DFT results

compound, symmetry, method, result, experimental value
Pt2BiSb, P-6m2, r2SCAN+rVV10, density ρ 13.79 g/cm³; energy above the lowest-energy combination of other phases 26 meV atom⁻¹; E_coh per atom 4.73 eV atom⁻¹; N(E_F) 0.46 per eV per atom, -
Hf6Ca3N8, #164, PBEsol, density ρ 9.70 g/cm³; energy above the lowest-energy combination of other phases 29 meV atom⁻¹; N(E_F) 0.28 per eV per atom, -
SnCr2F8, #13, r2SCAN, density ρ 3.99 g/cm³; energy above the lowest-energy combination of other phases 8 meV atom⁻¹; E_coh per atom 4.48 eV atom⁻¹, -
WTa2C3, #166, r2SCAN, density ρ 14.51 g/cm³; energy above the lowest-energy combination of other phases 154 meV atom⁻¹; E_coh per atom 8.15 eV atom⁻¹; N(E_F) 0.22 per eV per atom, -
Ni6Ge3Sb, #26, r2SCAN, density ρ 8.73 g/cm³; energy above the lowest-energy combination of other phases 29 meV atom⁻¹; E_coh per atom 4.45 eV atom⁻¹; N(E_F) 0.56 per eV per atom, -
W2NiMg2TeO12, #13, HSE06, density ρ 6.73 g/cm³; energy above the lowest-energy combination of other phases -4 meV atom⁻¹, -
Hf3Te2, #139, r2SCAN+rVV10, density ρ 10.60 g/cm³; energy above the lowest-energy combination of other phases -31 meV atom⁻¹; E_coh per atom 5.72 eV atom⁻¹; N(E_F) 0.38 per eV per atom, -
Ga2Pt3Si4, #139, r2SCAN, density ρ 9.44 g/cm³; energy above the lowest-energy combination of other phases -5 meV atom⁻¹; E_coh per atom 5.14 eV atom⁻¹; N(E_F) 0.22 per eV per atom, -
BeCd2MgS4, #7, r2SCAN+rVV10, density ρ 3.78 g/cm³; energy above the lowest-energy combination of other phases 34 meV atom⁻¹; E_coh per atom 3.68 eV atom⁻¹, -
(NH4)2Cd(NH3)2(C2O4)Cl2, P2/c, r2SCAN+rVV10, density ρ 2.24 g/cm³; energy above the lowest-energy combination of other phases 26 meV atom⁻¹; E_coh per atom 3.84 eV atom⁻¹, -
Ta3Ni5O12, #1, r2SCAN, density ρ 7.97 g/cm³; energy above the lowest-energy combination of other phases 153 meV atom⁻¹; E_coh per atom 6.08 eV atom⁻¹; N(E_F) 0.17 per eV per atom, -
CdGe2O5, #2, r2SCAN, density ρ 6.24 g/cm³; energy above the lowest-energy combination of other phases 7 meV atom⁻¹; E_coh per atom 4.58 eV atom⁻¹, -
GaPtSe, #198, r2SCAN+rVV10, density ρ 10.20 g/cm³; energy above the lowest-energy combination of other phases 160 meV atom⁻¹; E_coh per atom 4.41 eV atom⁻¹; N(E_F) 0.70 per eV per atom, -
V2W4O17, C2/m, r2SCAN, density ρ 5.78 g/cm³; energy above the lowest-energy combination of other phases 79 meV atom⁻¹; E_coh per atom 6.18 eV atom⁻¹, -
IrGaO4, #65, r2SCAN, density ρ 8.69 g/cm³; energy above the lowest-energy combination of other phases 20 meV atom⁻¹; E_coh per atom 4.88 eV atom⁻¹; N(E_F) 0.02 per eV per atom, -
Ir4Si3Te, #14, r2SCAN, density ρ 12.02 g/cm³; energy above the lowest-energy combination of other phases 89 meV atom⁻¹; E_coh per atom 6.15 eV atom⁻¹; N(E_F) 0.22 per eV per atom, -
VAgCs2S4, #70, r2SCAN, density ρ 3.63 g/cm³; energy above the lowest-energy combination of other phases -45 meV atom⁻¹; E_coh per atom 3.76 eV atom⁻¹, -
Y7PuB16, P6/mmm, r2SCAN, density ρ 5.91 g/cm³; energy above the lowest-energy combination of other phases 31 meV atom⁻¹; E_coh per atom 6.06 eV atom⁻¹; N(E_F) 0.32 per eV per atom, -
Hg2Nb2O7, Ima2, r2SCAN, density ρ 8.02 g/cm³; energy above the lowest-energy combination of other phases -13 meV atom⁻¹; E_coh per atom 5.07 eV atom⁻¹, -
Ti2AlSe4, #11, r2SCAN+rVV10, density ρ 4.84 g/cm³; energy above the lowest-energy combination of other phases 41 meV atom⁻¹; E_coh per atom 4.68 eV atom⁻¹; N(E_F) 0.33 per eV per atom, -
Ga2Cu9Pt4Ir, #123, r2SCAN+rVV10, density ρ 13.57 g/cm³; energy above the lowest-energy combination of other phases 99 meV atom⁻¹; E_coh per atom 4.89 eV atom⁻¹; N(E_F) 0.40 per eV per atom, -
TiCl4, #14, r2SCAN+U, density ρ 1.96 g/cm³; energy above the lowest-energy combination of other phases -207 meV atom⁻¹, density 2.0279 g/cm³ (solid at the triple point)
Er2Pt9Ga3, I4/mmm, r2SCAN, density ρ 17.12 g/cm³; energy above the lowest-energy combination of other phases 10 meV atom⁻¹; N(E_F) 0.23 per eV per atom, -
LiAsTeO6, P312, r2SCAN+rVV10, density ρ 5.15 g/cm³; energy above the lowest-energy combination of other phases 2 meV atom⁻¹; E_coh per atom 4.13 eV atom⁻¹, -
Nb6NaGe6Sb6, #139, r2SCAN+rVV10, density ρ 7.69 g/cm³; energy above the lowest-energy combination of other phases 43 meV atom⁻¹; E_coh per atom 4.74 eV atom⁻¹; N(E_F) 0.38 per eV per atom, -
MgPtO2(OH)2, P63/m, r2SCAN, density ρ 4.98 g/cm³; energy above the lowest-energy combination of other phases 72 meV atom⁻¹; E_coh per atom 4.30 eV atom⁻¹, -
Mo3MgCuNa3O12, #206, r2SCAN, density ρ 4.10 g/cm³; energy above the lowest-energy combination of other phases 28 meV atom⁻¹; E_coh per atom 5.13 eV atom⁻¹, -
AgGeSiP3, #8, r2SCAN, density ρ 4.15 g/cm³; energy above the lowest-energy combination of other phases 22 meV atom⁻¹; E_coh per atom 3.68 eV atom⁻¹, -
Ta2NbCo3Si3, Amm2, r2SCAN, density ρ 9.97 g/cm³; energy above the lowest-energy combination of other phases 107 meV atom⁻¹; E_coh per atom 6.19 eV atom⁻¹; N(E_F) 0.35 per eV per atom, -
N2S4O2, #2, r2SCAN+rVV10, density ρ 2.16 g/cm³; energy above the lowest-energy combination of other phases 298 meV atom⁻¹; E_coh per atom 3.56 eV atom⁻¹, -
Zn2IrBa, #63, r2SCAN, density ρ 8.30 g/cm³; energy above the lowest-energy combination of other phases 51 meV atom⁻¹; E_coh per atom 3.36 eV atom⁻¹; N(E_F) 0.66 per eV per atom, -
V10Sc10C19, #166, r2SCAN, density ρ 4.64 g/cm³; E_coh per atom 6.52 eV atom⁻¹; N(E_F) 0.352 per eV per atom, -